DFT results

## clean (0001) surface of ruthenium in comparison with amorphous SiO$_2$ bearing 4.1 OH per square nanometer, initial uptake of RuO4 after the inhibitor iodoethane (100 Pa; a full layer wherever it stays), precursor partial pressure 10 Pa
transition-state theory on r2SCAN+rVV10 (no better than guessing on published processes) results
remark: this method missed its lab check on sticking probabilities; first steps on ideal surfaces, not a film's selectivity; one patch of a glass that a learned potential made; the limits are for a further step that takes 1 s or no time; the slab has a lower form; this approach missed its lab check on selectivity; uptake on Ru(0001) may be too high
lower bound on the uptake rate on Ru(0001) relative to that on SiO$_2$ at 150 °C, as log10: 11.3
lower bound on the uptake rate on Ru(0001) relative to that on SiO$_2$ at 250 °C, as log10: 10.0
lower bound on the uptake rate on Ru(0001) relative to that on SiO$_2$ at 350 °C, as log10: 9.1
upper limit of log10(R_Ru(0001)/R_SiO$_2$) for uptake at 150 °C: 23.4
upper limit of log10(R_Ru(0001)/R_SiO$_2$) for uptake at 250 °C: 22.0
upper limit of log10(R_Ru(0001)/R_SiO$_2$) for uptake at 350 °C: 21.1